Within HSE06@PBE, In2Si2O7 in C2/m (-3% biaxial strain in the (100) plane) is found to have a calculated smallest direct gap of 5.066 eV.
LiH in Fm-3m (-3% uniaxial strain along [110]) was studied in PBE, where its calculated smallest direct gap equals 2.880 eV.